Computed values

optB86b-vdW gives a monolayer of InSe atop a polar Ga₂Te₃ monolayer isostructural with α-In₂Se₃ (1×1 polar layer strained to the 1×1 InSe lattice, with its polarization and tetrahedrally coordinated side toward the overlayer) (remark: not checked against measurements; rough, as the gap is nearly or fully closed; sensitive to the choice of valence shells) an interlayer adhesion energy of 19.57 meV/Å² and a van der Waals gap (distance between facing atomic planes) of 3.180 angstrom. DD-PBE0 predicts that O at an interstitial site in amorphous In-Ga-Zn oxide (In:Ga:Zn = 5:1:6 at. ratio) (Fermi energy at E_C, chemical potential set by ½O₂) (remark: a learned potential made the glass; not checked against measurements, and a related check on crystals missed) has a SD of E_form over sites (charge state -2) of 0.30 eV. HSE06 on r²SCAN geometries predicts that an O atom (bonded to 2 Ga and 1 Zn at 1.88 to 1.94 Å) in amorphous indium gallium zinc oxide with an atomic ratio of In:Ga:Zn = 1:4:1 (pristine structure from quench run 4) (remark: such values missed their lab check; a learned potential made the glass; the sign means little, as η is near 1) has a ¹⁷O quadrupolar coupling constant C_Q of 3.42 MHz. r²SCAN with a full core hole predicts that an O atom (neighbours Zn at 1.89 Å (which has 4 O), In at 2.12 Å (6 O), In at 2.13 Å (6 O)) in amorphous In-Ga-Zn oxide (In:Ga:Zn = 1:1:2) (defect-free, quenched sample 8, 1 eV broadening, energy scale calibrated to ZnO's measured peak) (remark: such values missed their lab check; a learned potential made the glass) has an O K-edge absorption threshold (taken at a cross-section of 0.25 Mb) of 531.05 eV, a normalized first moment of the O K-edge XAS spectrum over 528–548 eV of 538.58 eV, a X-ray absorption peak energy E_p (O K edge, 1st of 3 peaks) of 532.5 eV, an O K-edge absorption peak energy (2nd of 3 peaks) of 537.1 eV and an energy of the 3rd of 3 peaks in the O K-edge XAS spectrum of 544.2 eV. HSE06 predicts that indium substituting for hafnium in ferroelectric orthorhombic HfO₂ (charge +1, spin 1, about C1 symmetry, nucleus: O with 2 Hf at 2.03 to 2.14 Å, 1 O at 2.34 Å and 1 In at 2.44 Å, 2.97 Å from the atom with the most spin) (remark: a lower, rearranged state exists; the electron may be partly the host's own) has a spin-up minus spin-down p occupation in the atom's PAW sphere of 0.447 electrons. RPBE at r²SCAN's lattice predicts that B on Ga's site next to a vacancy of N in wurtzite GaN in P63mc (charge +3, Cs symmetry, local vibrational mode: the 3rd highest of 9, mostly of atoms other than the defect's B) has a vibrational frequency in the harmonic approximation of 821 cm⁻¹. HSE06 gives C on O's site next to C on O's site in monoclinic ZrO2 in P21/c (charge +1, spin 1/2, on the O site with 3 Zr at a mean 2.09 Å and the O site with 3 Zr at a mean 2.09 Å, about C1 symmetry, nucleus: C with 1 C at 1.29 Å and 3 Zr at 2.33 to 2.67 Å, part of the defect and with the most spin) an A(¹³C) principal value (smallest in magnitude) of -19.2 MHz, a ¹³C hyperfine principal value A_2 (intermediate in magnitude) of -22.5 MHz, a ¹³C hyperfine principal value A_zz (largest in magnitude) of 37.3 MHz and a core contribution to A_iso(¹³C) of -19.1 MHz. harmonic transition-state theory on rev-vdW-DF2 predicts that the reaction HCl* → Cl* + H* on Ni-terminated δ-Ni2Si(100) (axes b < a < c) precovered with 5.7 Cl per nm² (cell cross-section 1.05 nm^2) (remark: this method missed its lab check on clean surfaces' barriers) has a 300 °C reverse rate constant per site at unit coverages, log10(k/s⁻¹) of 6.9. transition-state theory on rev-vdW-DF2//r²SCAN+rVV10 predicts that the reaction GaCl3(g) → GaCl2* + Cl* (dissociative adsorption; GaCl2 goes to the Ga atom and Cl to the As atom) at two top atoms that face each other across a trough (bare Ga and bare As) on clean (110) surface of GaAs (periodic surface cell, 1.35 nm²) (remark: r2SCAN+rVV10 missed its lab check on barriers; a higher saddle may lie on the way) has a log10 of the number of barrier crossings per second per free site from the gas at 1 Torr, 550 °C of 1.1, a log10 of the number of barrier crossings per second per free site from the gas at 1 Torr, 700 °C of 1.3, a log10 of the rate constant in s⁻¹ from the adsorbed state at 400 °C of -1.4, a log10 of the rate constant in s⁻¹ from the adsorbed state at 550 °C of 1.3 and a log10 of the rate constant in s⁻¹ from the adsorbed state at 700 °C of 3.2. r2SCAN gives hydrogen interstitial at the C-core 90-degree Shockley partial in SiC in F-43m (Burgers vector 1/6⟨112⟩, line along ⟨110⟩, glide plane (111), core structure: glide set, with the double-period reconstruction, one defect per 12.3 Å of line) (remark: not checked against measurements) a +1/-1 charge-state transition energy in the bulk crystal, away from the dislocation, referenced to the bulk valence band edge of 1.30 eV. r2SCAN gives a Zn atom (bonded to 3 O; to 4 O without the defect; 3.50 Å from the defect) at an O vacancy with one H 3.9 Å away (charge -1; as H on metal; the missing O was bonded to 2 In and 1 Zn; the metals nearest to the vacant site are Ga at 1.1 Å, Zn at 1.8 Å, Zn at 2.0 Å, In at 3.3 Å and Zn at 3.4 Å) in amorphous In-Ga-Zn oxide (In:Ga:Zn = 3:1:1) (remark: not checked against measurements; a learned potential made the glass; it may ionize in a larger cell; metals trap two of the electrons, and in HSE06 such forms are almost never as stable as charge +1; without the cell's charged background, about 0.2 eV higher per unit of positive charge; with the core hole its sign may differ) a Zn 1s binding energy shift without final-state effects, relative to the Zn average in the defect-free film of 0.13 eV and a ΔE_B(Zn 1s, initial state) with respect to the same site in the defect-free cell of 0.23 eV. HSE06 on r²SCAN geometries predicts that an O atom (bonded to 4 In; 3.95 Å from the defect) at an O vacancy (charge 0; the missing O was bonded to 3 In and 1 Zn; nearest metals Zn at 1.7 Å, In at 2.0 Å, In at 2.2 Å, In at 2.8 Å and Zn at 3.0 Å) in amorphous indium gallium zinc oxide with an atomic ratio of In:Ga:Zn = 5:1:3 (remark: such values missed their lab check; a learned potential made the glass; it may ionize in a larger cell) has a ¹⁷O quadrupolar coupling constant C_Q of -2.42 MHz. CCSD(T) with measured sublimation enthalpies and rev-vdW-DF2's formation energy of the solid gives the reaction 2 Ni(PF3)4(g) + 3 AlI3(g) + 9/2 H2(g) → Ni2Al3(s) + 8 PF3(g) + 9 HI(g) a ΔH_rxn(298 K) of 9.12 eV. RPBE//r²SCAN+rVV10 gives the reaction O-H* + TiBr4 → O-TiBr3* + HBr (first ligand exchange) on hydroxylated anatase TiO2(001), with 4.7 terminal OH per nm² (1.28 nm² cell) (remark: r2SCAN+rVV10 missed its lab check on barriers; a lower path may exist; other bonds change too) an E_a from the adsorbed state of 1.14 eV and an E_a,overall incl. desorption (largest energy increase from any state to a later one) of 1.59 eV. rev-vdW-DF2 predicts that an ordered monolayer of the carboxylic acid C7HF5O2 (R-COOH → RCOO* + ½ H2, R = pentafluorophenyl) on clean nickel (111) surface (coverage 2.75 molecules nm⁻², 1 per surface cell) (remark: this kind of calculation missed its lab check) has a monolayer thickness (top atom of the uncoated surface to top atom of the molecules, excluding H) of 8.2 angstrom. HSE06 on r²SCAN geometries predicts that a Zn atom (bonded to 4 O; to 5 O without the defect; 3.72 Å from the defect) at interstitial H (charge +1; as a hydroxyl; nearest metals Zn at 2.4 Å, In at 2.5 Å, Zn at 2.5 Å, In at 2.6 Å and Zn at 2.7 Å) in amorphous In-Ga-Zn oxide (In:Ga:Zn = 1:1:4) (remark: such values missed their lab check; a learned potential made the glass; includes a lasting rearrangement of the glass) has an electric quadrupole interaction constant C_Q(⁶⁷Zn) of 22.8 MHz. PBE0-D3(BJ)/SMD//B3LYP-D4 with no outer waters gives the formation of [Ag(C₃H₃N₂)₂]⁻ from [Ag(C₃H₄N₂)(OH)] and C₃H₃N₂⁻ in aqueous solution with release of H₂O (ligand, in any protonation state: pyrazole) (remark: the same calculation in ωB97M-V/SMD missed its lab check; the method's mean absolute error on like measurements is 10.0 log units) a log K for binding at 25 °C of 10.4. r2SCAN gives an O atom (bonded to 2 In, 1 Ga and 1 Zn; 3.21 Å from the defect) at an O vacancy with one H 3.9 Å away (charge -1; as H on metal; the missing O was bonded to 2 Ga and 1 Zn; the metals nearest to the vacant site are Ga at 1.3 Å, Ga at 2.1 Å, In at 2.1 Å, Ga at 3.3 Å and Ga at 3.4 Å) in amorphous indium gallium zinc oxide with an atomic ratio of In:Ga:Zn = 1:2:1 (remark: not checked against measurements; a learned potential made the glass; metals trap two of the electrons, and in HSE06 such forms are almost never as stable as charge +1; without the cell's charged background, about 0.2 eV higher per unit of positive charge; with the core hole its sign may differ) an O 1s binding energy shift without final-state effects, relative to the O average in the defect-free film of -0.01 eV and a ΔE_B(O 1s, initial state) with respect to the same site in the defect-free cell of 0.05 eV. HSE06 on r²SCAN geometries predicts that an O atom (bonded to 2 Ga and 1 Zn at 1.86 to 1.95 Å) (the lower in coupling of 2 such) in amorphous Ga-Zn-O with Ga:Zn = 2:1 (pristine structure from quench run 5) (remark: such values missed their lab check; a learned potential made the glass) has a ¹⁷O quadrupolar coupling constant C_Q of 5.84 MHz. rev-vdW-DF2 gives the Zn(C₂H₅)₂* fragmentation step giving Zn(C₂H₅)* + C₂H₅* on an W(110) slab (remark: this method puts whole depositions too far uphill) a reaction energy with each species adsorbed separately of -0.83 eV. r²SCAN+rVV10 predicts that diamond(100)-(2×1), with one H on each dimer atom, after adsorbing 1.0 O per nm² (1.01 nm² cell) (remark: a rebuilt layer, which a real surface needn't reach; from a provisional projection) has a back-bond strength as mean ICOHP before modification, C–C bonds that stay intact at surface C bonding to 1 added O of -10.65 eV and an ICOHP_avg,after of retained C–C back bonds for surface C coordinated by 1 added O of -10.80 eV. r2SCAN gives grain boundary diffusion of S along the Σ3(112)[1-10] symmetric tilt boundary of fcc Ir (remark: this method missed its lab check) a migration barrier of the S_Ir–V_Ir complex in the [1-10] direction of 1.75 eV, a migration barrier of the S_Ir–V_Ir complex in the [11-1] direction of 1.74 eV, a sulfur interstitial or interstitialcy migration barrier in the [1-10] direction of 0.52 eV and a sulfur interstitial or interstitialcy migration barrier in the [11-1] direction of 3.03 eV. rev-vdW-DF2 predicts that WOF₄(a) → WF₄(a) + O(a) on Si-terminated t-WSi₂(112) predosed to a coverage of 6.4 Cl atoms/nm² (cell cross-section 1.24 nm^2) (remark: this method missed its lab check on clean surfaces' barriers; the layer has a lower arrangement that the search missed; the saddle has no imaginary mode on a rigid slab; the surface itself rearranges; may include a further rebuilding of the surface; it binds differently on the clean surface; the clean surface's value is doubtful) has an E_TS(covered) − E_TS(clean), both relative to the gas phase of 0.52 eV. ωB97M-V/SMD//B3LYP-D4 gives the second transition state in the aqueous cleavage of the Si-O bond of Si(C(CH3)3)(OH)2-OSiH3 (a cluster model of a low-k film or a silane's monolayer) by H3PO4 (3 further explicit waters, etchant at 1 mol/L, associative path; at this point: H transfer) a WBI(Si–O_leaving) of 0.43, an IAO-derived charge of the silicon center of 1.76 e and an intrinsic atomic orbital (IAO) charge of the departing oxygen of -0.88 e. HISS predicts that a regular Hf-O bond near the interface of HfO2 on Si(001) (1.7 Å into the amorphous HfO2 from interface 1, the upper (001) face of Si against HfO2, total charge 0, reaction: among the atoms of Hf-O + H2O, a step that breaks Si-O, Hf-O and O-H and forms Si-O, Si-O and O-H) (remark: one path at one site in one model; a more direct path may be much lower; more than one step, with one saddle converged; not checked against measurements) has a transition-state energy relative to the isolated neutral site and gas-phase H₂O of 1.99 eV. PBEsol gives a lone F ad-atom on V(110) (remark: the same calculation in r2SCAN+rVV10 missed its lab check on barriers) a lowest-barrier direction's hop activation energy of 0.218 eV. r2SCAN gives phosphorus substituting for silicon adjacent to an oxygen interstitial defect in β-Si₃N₄ (net magnetization 1 μB (q = 0), 0 μB (q = -1)) (remark: it has rearranged away from the named sites; from an extrapolated curve; such barriers missed their lab check, and real ones can be far lower) a classical hole-capture energy barrier from the crossing of the configuration-coordinate curves, initial charge -1 of 0.06 eV. PBEsol ΔSCF on r²SCAN+rVV10 geometries predicts that an N atom (in C6H17N3Zr; bonded to 2 C and Zr; accepting an H bond from O) of the adsorbed product of the step O-Zr(NMe2)3* + O → O-Zr(NMe2)2(NMeCH2)* + OH (earlier: Zr(NMe2)4 binds at O-H and loses NMe2 as HNMe2) on α-cristobalite SiO2(101) with 4.9 single silanols per nm² (coverage 0.61 per nm²) (remark: its lab check passed, but had no case like this; the product may have lower forms) has a N 1s core-level binding energy (CLBE, from the surface's pre-adsorption vacuum level, aligned to one measured peak) of 403.78 eV. harmonic transition-state theory on r²SCAN+rVV10//rev-vdW-DF2 gives the dissociation of adsorbed SiH₃CH₃ into adsorbed SiH₂CH₃ and H on the I-covered, Si-terminated TaSi₂(10-12) surface (6.5 I nm⁻²) (cell cross-section 1.53 nm^2) (remark: the same calculation in rev-vdW-DF2 missed its lab check on clean surfaces' barriers; the surface itself rearranges; an adsorbed state may be short-lived; the barrier may be far too high, as the path may not begin at the reactant's lowest pose; the layer rearranges into a higher form than its reference, and a lower one may exist; the search may have missed a lower arrangement of the layer; the barrier may be far too high, as the top wasn't joined to the reactant; getting through the layer probably has a higher barrier; no saddle, as the path falls straight to the products) a log10 of the forward rate constant in s⁻¹ at 200 °C of -3.4, a log10 of the forward rate constant in s⁻¹ at 300 °C of -1.2 and a log10 of the forward rate constant in s⁻¹ at 400 °C of 0.4. r2SCAN gives silicon substituting for gallium adjacent to a fluorine interstitial defect in indium gallium zinc oxide InGaZnO₄ in P2/m (ordered-cation model, N↑ − N↓ equivalent to 1 μB at q = +1 and 0 μB at q = 0, q = 0 not in its lowest-energy configuration but a metastable one) (remark: the same atoms are lower as another defect; one charge would lose its carrier to a band) a ΔQ (+1/0) of 7.60 amu^½ Å and a max. atomic displacement, +1/0 of 0.78 angstrom. r²SCAN+rVV10//rev-vdW-DF2 gives the reaction Co(EtCp)* → Co* + (EtCp)* on Co/Si-terminated CoSi2(110) (remark: the same calculation in rev-vdW-DF2 missed its lab check) an energy barrier for the surface reaction from the adsorbed initial state of 0.49 eV. HSE06 predicts that hafnium substituting for tin adjacent to a missing tin atom in rutile SnO₂ (in the lowest-energy configuration along its migration path) (remark: depends on the cell's size; not checked against measurements) has a minimum principal component of the elastic dipole tensor, charge state -4, Fermi level at the valence band maximum (positive for expansion) of 15.4 eV, an intermediate principal component of the defect elastic dipole in charge state -4, Fermi energy at the valence-band maximum, positive for a defect that expands the host of 19.1 eV and a most positive principal value of the elastic dipole tensor for charge state -4, Fermi level pinned at the VBM (positive for an expansive defect) of 19.9 eV.